Crystal	Symmetry	Case	Theory	Remark	²⁷Al nuclear quadrupole coupling constant (NQCC) [MHz]	Spin-up minus spin-down electron count in the atom's Voronoi cell [electrons]
wurtzite AlN	P63mc	Be on Al's site next to interstitial H, charge -1, spin 1/2, about Cs symmetry, nucleus: Al with 4 N at 1.87 to 1.90 Å, 4.0 Å from the atom with the most spin	PBEsol on HSE06 geometries	this charge is never the stable one	1.99	0.011